a-InGaZnO (In:Ga:Zn = 1:3:6), Ga atom (neighbours O at 1.80, 1.83, 1.84 and 1.90 Å; nearest metal Zn at 2.77 Å; 3.07 Å from the defect) at an O vacancy (charge +1; the missing O was bonded to 1 Ga and 3 Zn; nearest metals Zn at 2.1 Å, Zn at 2.2 Å, Zn at 2.5 Å, Ga at 2.5 Å and Ga at 3.1 Å) / HSE06 on r2SCAN geometries (remark: not checked against measurements; a learned potential made the glass; this method's Ga and In couplings were 30 to 70% too small in two measured radicals; the isotropic part lacks core polarization; this form is never the stable one in HSE06) / isotropic hyperfine parameter for ⁶⁹Ga: 34.6 MHz / principal ⁶⁹Ga hyperfine coupling constant of smallest magnitude: 29.3 MHz / intermediate-magnitude principal value of the ⁶⁹Ga hyperfine tensor: 30.4 MHz / largest-magnitude principal value of the ⁶⁹Ga hyperfine tensor: 43.9 MHz
amorphous SiO₂ surface bearing 4.1 OH groups per nm², bis(cyclopentadienyl)dimethylhafnium adsorbed on a full inhibitor layer of (dimethylamino)trimethylsilane (bound by SiMe3(NMe2) + H* → SiC3H9* + C2H7N; 2.8 per nm²), less one molecule per cell,, A = 1.45 nm² per cell / transition-state theory on ωB97M-V//r2SCAN+rVV10 (remark: not checked against measurements; one patch of a glass that a learned potential made; the slab has a lower form; with estimated vibrations) / Arrhenius Ea for molecular desorption at 250 °C: 0.77 eV / base-10 logarithm of the rate constant for desorption of the intact molecule in s⁻¹ at 150 °C: 8.6 / base-10 logarithm of the rate constant for desorption of the intact molecule in s⁻¹ at 250 °C: 10.3 / base-10 logarithm of the rate constant for desorption of the intact molecule in s⁻¹ at 350 °C: 11.5